Calculated properties

Q: What does HSE06 give for a complex of Ge incorporated on the Y sublattice and N incorporated on the O sublattice in cubic yttrium(III) oxide (charge +1, spin 1/2, on the Y site with 6 O at a mean 2.28 Å, about C1 symmetry, nucleus: O with 4 Y at 2.19 to 2.31 Å, 4.69 Å from the atom with the most spin)?
A: The isotropic hyperfine parameter a for ¹⁷O is -3.02 MHz, the uniaxial hyperfine constant b of the oxygen-17 nucleus (A∥ = a + 2b) is -1.22 MHz, the CQ(¹⁷O) is -0.83 MHz, the asymmetry parameter of the electric-field-gradient (EFG) tensor is 0.86, the local spin population from Voronoi analysis is 0.006 electrons and the p-projected spin magnetization within the atom's PAW sphere is 0.005 electrons.

Task: estimate the PBEsol on HSE06 geometries result for a complex of F incorporated on the O sublattice and Ga incorporated on the Hf sublattice in hafnium zirconate (space group Pc, No. 7) (polar orthorhombic phase, Hf and Zr in alternate (001) planes, charge -1, spin 1/2, on the O site with 2 Hf and 1 Zr at a mean 2.11 Å, about C1 symmetry, nucleus: O with 1 Ga at 1.98 Å, 2 Zr at 2.15 to 2.21 Å and 1 Hf at 2.21 Å, 1.98 Å from the atom with the most spin) (remark: this charge is never the stable one).
Answer: isotropic hyperfine parameter a for ¹⁷O -74.8 MHz, uniaxial hyperfine constant b of the oxygen-17 nucleus (A∥ = a + 2b) -7.24 MHz, CQ(¹⁷O) 1.38 MHz and local spin population from Voronoi analysis 0.058 electrons

Task: estimate the PBEsol on HSE06 geometries result for La on Al's site next to interstitial Cu in α-Al2O3 (space group R-3c) (charge +3, spin 1, about C1 symmetry, nucleus: O with 4 Al at 1.89 to 2.16 Å and 1 Cu at 1.93 Å, 1.93 Å from the atom with the most spin).
Answer: isotropic hyperfine parameter a for ¹⁷O -14.9 MHz, uniaxial hyperfine constant b of the oxygen-17 nucleus (A∥ = a + 2b) -13.5 MHz, CQ(¹⁷O) -2.90 MHz and local spin population from Voronoi analysis 0.151 electrons

Task: estimate the DD-PBE0 on HSE06 geometries result for Au incorporated on the Zr sublattice in baddeleyite (zirconium oxide) (charge +2, spin 1/2, about C1 symmetry, nucleus: O with 3 Zr at 2.07 to 2.13 Å, 2.66 Å from the atom with the most spin).
Answer: isotropic hyperfine parameter a for ¹⁷O -8.92 MHz, uniaxial hyperfine constant b of the oxygen-17 nucleus (A∥ = a + 2b) -12.8 MHz and local spin population from Voronoi analysis 0.075 electrons

Task: estimate the DD-PBE0 on HSE06 geometries result for a complex of Li incorporated on the Mg sublattice and a vacant Mg site in magnesium monoxide (charge -1, spin 1, about C2v symmetry, nucleus: O with 4 Mg at 2.10 to 2.20 Å and 1 Li at 2.22 Å, with the most spin, mean of 2 alike).
Answer: isotropic hyperfine parameter a for ¹⁷O -25.9 MHz, uniaxial hyperfine constant b of the oxygen-17 nucleus (A∥ = a + 2b) -63.4 MHz, CQ(¹⁷O) -16.5 MHz and local spin population from Voronoi analysis 0.868 electrons

Task: estimate the PBEsol on HSE06 geometries result for a complex of Fe incorporated on the Ga sublattice and Zn incorporated on the Ga sublattice in beta-gallia (charge +2, spin 3, on the Ga site with 4 O at a mean 1.84 Å and the Ga site with 6 O at a mean 2.00 Å, about C1 symmetry, nucleus: O with 2 Ga at 1.91 to 2.05 Å and 1 Zn at 2.00 Å, 4.7 Å from the atom with the most spin) (remark: the ground state is unsure; not a gapped ground state in this method).
Answer: isotropic hyperfine parameter a for ¹⁷O -6.03 MHz, uniaxial hyperfine constant b of the oxygen-17 nucleus (A∥ = a + 2b) -13.5 MHz, CQ(¹⁷O) -4.91 MHz and local spin population from Voronoi analysis 0.531 electrons

Q: What does HSE06 give for a complex of Nb incorporated on the Hf sublattice and N in an interstitial position in m-hafnium dioxide (charge +1, spin 1/2, about C1 symmetry, nucleus: O with 4 Hf at 2.13 to 2.29 Å, 2.79 Å from the atom with the most spin) (remark: this charge is never the stable one)?
A: The isotropic hyperfine parameter a for ¹⁷O is -5.60 MHz, the uniaxial hyperfine constant b of the oxygen-17 nucleus (A∥ = a + 2b) is -2.17 MHz, the CQ(¹⁷O) is -0.81 MHz, the asymmetry parameter of the electric-field-gradient (EFG) tensor is 0.55, the local spin population from Voronoi analysis is 0.012 electrons and the Ns↑ − Ns↓ in the atom's PAW sphere is 0.001 electrons.

Task: estimate the HSE06 result for a complex of antisite Si on the Hf sublattice and Ti incorporated on the Hf sublattice in tetragonal hafnium(IV) silicate (space group I41/amd, No. 141) (charge -1, spin 1/2, about Cs symmetry, nucleus: O with 2 Si at 1.64 to 1.69 Å, 2.84 Å from the atom with the most spin).
Answer: isotropic hyperfine parameter a for ¹⁷O -9.11 MHz, uniaxial hyperfine constant b of the oxygen-17 nucleus (A∥ = a + 2b) -2.62 MHz, CQ(¹⁷O) -7.53 MHz, asymmetry parameter of the electric-field-gradient (EFG) tensor 0.12, local spin population from Voronoi analysis 0.020 electrons and Ns↑ − Ns↓ in the atom's PAW sphere 0.001 electrons

Q: What does HSE06 give for Ru incorporated on the Sn sublattice in tetragonal rutile tin(IV) oxide (charge 0, spin 1, about D2h symmetry, nucleus: O with 3 Sn at 2.05 to 2.06 Å, 3.81 Å from the atom with the most spin, mean of 4 alike)?
A: The isotropic hyperfine parameter a for ¹⁷O is -0.85 MHz, the uniaxial hyperfine constant b of the oxygen-17 nucleus (A∥ = a + 2b) is -0.34 MHz, the CQ(¹⁷O) is 6.55 MHz, the asymmetry parameter of the electric-field-gradient (EFG) tensor is 0.07, the local spin population from Voronoi analysis is 0.002 electrons and the p-projected spin magnetization within the atom's PAW sphere is 0.001 electrons.

Q: What does r²SCAN on HSE06 geometries give for Pd incorporated on the Ti sublattice in antiferrodistortive strontium titanium oxide (charge -1, spin 1/2, about C1 symmetry, nucleus: O with 1 Ti at 1.88 Å, 1 Pd at 2.01 Å and 4 Sr at 2.67 to 2.86 Å, 2.01 Å from the atom with the most spin) (remark: some of the distortion may be the host's own; in a test radical the isotropic part was over 25% off the all-electron value)?
A: The isotropic hyperfine parameter a for ¹⁷O is -22.3 MHz and the uniaxial hyperfine constant b of the oxygen-17 nucleus (A∥ = a + 2b) is -3.19 MHz.

Task: estimate the PBEsol on HSE06 geometries result for a complex of C incorporated on the Si sublattice and S incorporated on the O sublattice in alpha-quartz silicon(IV) oxide (charge -1, spin 1/2, about C1 symmetry, nucleus: O with 1 C at 1.33 Å and 1 Si at 1.60 Å, 1.33 Å from the atom with the most spin) (remark: a lower, rearranged state exists).
Answer: isotropic hyperfine parameter a for ¹⁷O -69.9 MHz, uniaxial hyperfine constant b of the oxygen-17 nucleus (A∥ = a + 2b) -14.1 MHz, CQ(¹⁷O) -9.77 MHz and local spin population from Voronoi analysis 0.093 electrons

Q: What does r²SCAN on HSE06 geometries give for Hg on Ti's site in rutile TiO2 (space group P42/mnm) (charge -1, spin 1/2, about Ci symmetry, nucleus: O with 3 Ti at 1.93 to 1.99 Å, 4.59 Å from the atom with the most spin, mean of 4 alike) (remark: this charge is never the stable one; in a test radical the isotropic part was over 25% off the all-electron value)?
A: The isotropic hyperfine parameter a for ¹⁷O is -2.82 MHz and the uniaxial hyperfine constant b of the oxygen-17 nucleus (A∥ = a + 2b) is -2.65 MHz.